{"formula": "elementary step SiH3Cl* → SiH3* + Cl* on CoSi(100) (Co/Si termination) precovered with 1.9 ethylcyclopentadienyl (EtCp) per nm²", "case": "1.56 nm² cell", "xc": "harmonic transition-state theory on RPBE//rev-vdW-DF2", "log10(k_rev/s⁻¹) at 300 °C, per site at unit coverages": 6.2, "log10 of the unblocked reaction probability per gas-surface encounter at 300 °C (no blocking by the layer)": -3.3}
{"formula": "O vacancy near the interface of HfO2 on SiO2 on Si(001)", "case": "2.3 Å into the amorphous SiO2 from interface 3, the second interface of SiO2 with HfO2, at a site bonded to 2 Si", "xc": "r2SCAN", "remark": "one site in one model; includes a wider rearrangement of the stack; not converged with the cell's size; the same calculation in HSE06 missed its lab check", "U_eff = E(q+1) + E(q−1) − 2E(q) at q = +1 [eV]": -1.76}
{"formula": "gas-phase abstraction reaction between Pt(acac)2 and oxygen atoms producing Pt(CH3C(O)CHC(CH2)O)(acac) plus OH", "case": "acac: acetylacetonate", "xc": "ωB97M-V//ωB97X-D3(BJ)", "remark": "this method missed its lab check on transition metals' reaction enthalpies", "reaction enthalpy ΔHr (298 K) [kJ mol⁻¹]": -34.4, "reaction Gibbs energy ΔrG at 100 °C and 1 bar [kJ mol⁻¹]": -46.2, "reaction Gibbs energy ΔrG at 200 °C and 1 bar [kJ mol⁻¹]": -49.9, "reaction Gibbs energy ΔrG at 300 °C and 1 bar [kJ mol⁻¹]": -53.7, "reaction Gibbs energy ΔrG at 400 °C and 1 bar [kJ mol⁻¹]": -57.6}
{"formula": "reactant complex of the gas-phase reaction Ru(acac)2(CO) + C6H5OH → RuH(OC6H5)(acac)2(CO)", "case": "singlet; second reactant: a molecular model of a phenolic hydroxyl; surface modeled: an oxidised carbon mask, or a resist; acac: acetylacetonate", "xc": "r²SCAN-D4//ωB97X-D3(BJ)", "remark": "not checked against measurements", "enthalpy change from the free reactants at 298 K [kJ mol⁻¹]": -78.8}
{"formula": "Ru35W65 in the amorphous state", "case": "melt-quenched", "xc": "LDA on PBEsol geometries", "remark": "one sample is partly crystalline; a learned potential made the glass", "DOS(EF) [states/(eV atom)]": 0.81}
{"formula": "antipolar orthorhombic (Pbca) HfO2 with Sr on 6.25% of the cation sites and compensating vacancies on 3.12% of the O sites", "case": "clamped to the polar phase's (111) plane at 0% biaxial strain, in its own lowest orientation, one quasi-random Hf30Sr2O62 cell", "xc": "r²SCAN+rVV10", "remark": "not checked against measurements", "min(apc, bpc, cpc) [Å]": 5.024, "intermediate axis length of the pseudocubic unit cell [Å]": 5.118, "longest pseudocubic axis [Å]": 5.249}
{"formula": "amorphous indium-gallium oxide (1:5 In:Ga)", "case": "O atom (bonded to 1 In and 2 Ga; 3.82 Å from the defect) at interstitial H (charge +1; as a hydroxyl; nearest metals Ga at 2.5 Å, In at 2.6 Å, Ga at 2.6 Å, In at 2.6 Å and Ga at 2.7 Å)", "xc": "HSE06 on r²SCAN geometries", "remark": "such values missed their lab check; a learned potential made the glass", "¹⁷O C_Q [MHz]": 6.23}
{"formula": "non-crystalline In–Ga–Zn oxide with [In]:[Ga]:[Zn] = 1:1:4", "case": "hydroxyl's O at interstitial H (charge +1)", "xc": "r²SCAN with a full core hole", "remark": "such values missed their lab check; a learned potential made the glass; most sites include a lasting rearrangement of the glass", "centroid of the O K-edge X-ray absorption spectrum from 528 to 548 eV, broadened by 1 eV, aligned to the experimental peak of ZnO and averaged over the 6 O sites coordinated by 1 In and 2 Zn [eV]": 539.53, "O K-edge XAS centroid (528–548 eV, 1 eV broadening, calibrated to the measured ZnO peak, averaged over the 5 O sites bonded to 3 Zn) [eV]": 539.42, "chemical shift of the O K-edge NEXAFS onset from the same atom's defect-free value, mean across 23 sites [eV]": 1.75, "lowest value over 23 sites of the oxygen K-edge X-ray absorption onset shift, referenced to the same atom without the defect [eV]": 1.24, "O K-edge XANES onset shift vs. the same atom without the defect (max of 23 sites) [eV]": 2.39, "O K-edge onset shift std. dev. (1σ, 23 sites) [eV]": 0.25}
{"formula": "diamond (Fd-3m) with Te on 1.56% of the C sites (2.8×10²¹ cm⁻³)", "case": "periodic array of neutral dopants, at the undoped r2SCAN lattice, second-lowest competing form, site symmetry -43m", "xc": "r2SCAN", "remark": "not checked against measurements", "ΔE relative to the most stable form with 3m site symmetry [eV]": 0.28, "mean bond distance between the tellurium atom and its first neighbours [Å]": 1.912, "Te offset from the regular lattice position [Å]": 0.00, "total magnetization per dopant atom [μB]": 0.94}
{"formula": "beryllium and germanium co-doped zinc blende AlN, 4.17 at.% Be and 4.17 at.% Ge on the cation sublattice", "case": "stress-free, one quasi-random Al44Be2Ge2N48 cell", "xc": "PBEsol", "remark": "not checked against measurements", "a lattice parameter [Å]": 4.365}
{"formula": "Nb4N3", "sg": "I4/mmm", "case": "interstitial F, another low site, F next to 6 Nb and 5 N, 1.90 Å from the nearest ideal Nb site", "xc": "r2SCAN", "lowest of the three local vibrational mode energies of F (host atoms fixed) [meV]": 28, "F LVM energy (middle of 3 modes, fixed host) [meV]": 36, "highest vibrational mode energy ħω of F (host atoms fixed) [meV]": 37}
{"formula": "amorphous indium-gallium oxide (3:1 In:Ga)", "case": "O atom (bonded to 4 In at 2.12 to 2.24 Å), defect-free, quenched sample 6", "xc": "r2SCAN", "remark": "such values missed their lab check; a learned potential made the glass; the sign means little, as η is near 1", "¹⁷O C_Q [MHz]": -1.40, "EFG tensor asymmetry": 0.98}